amorphous InGaZnO$_{4}$, Ga atom (bonded to 4 O; 3.20 Å from the defect) at an O vacancy holding one H (charge -1; as H on metal; the missing O was bonded to 2 In and 1 Ga; nearest metals In at 1.9 Å, In at 2.5 Å, Ga at 3.1 Å, Ga at 3.7 Å and Ga at 3.8 Å) | DFT (r2SCAN) (remark: not checked against measurements; a learned potential made the glass; it may ionize in a larger cell; metals trap two of the electrons, and in HSE06 such forms are almost never as stable as charge +1; without the cell's charged background, about 0.2 eV higher per unit of positive charge; with the core hole its sign may differ) | Ga 1s BE shift (initial state only) vs. mean Ga BE of the defect-free film 0.10 eV | ΔE$_{B}$(Ga 1s, initial state) with respect to the same site in the defect-free cell 0.02 eV